{"formula": "dehydrated amorphous SiO2 surface exposing strained silicon atoms and bearing 1.4 free OH groups per square nanometer", "case": "N atom (bonded to H, C and Si; accepting an H bond from O, donating an H bond to O) of intact adsorbed SiH2(NHtBu)2, coverage 0.69 per nm²", "xc": "r2SCAN ΔSCF on r2SCAN+rVV10 geometries", "remark": "not checked against measurements; one small patch, and a learned potential made the glass; the surface is metastable, as it has a lower form", "core-level N 1s binding-energy shift (relative to N bonded to H, C and Si in gaseous SiH2(NHtBu)2) [eV]": 1.18, "initial-state part of the N 1s shift (relative to N bonded to H, C and Si in gaseous SiH2(NHtBu)2) [eV]": 2.00, "final-state (screening) part of the N 1s shift (relative to N bonded to H, C and Si in gaseous SiH2(NHtBu)2) [eV]": -0.82}